Within LDA, the (1 0 1) facet of dicobalt boride (Co2B) in I4/mcm, tetragonal (7.9 Å thick) is found to have a magnetic moment of 0.59 μB per atom.
Within PBE, the (0 0 1) Co1 Fe4 surface in I4/mmm, tetragonal (7.1 Å thick) is found to have a magnetic moment of 2.55 μB per atom.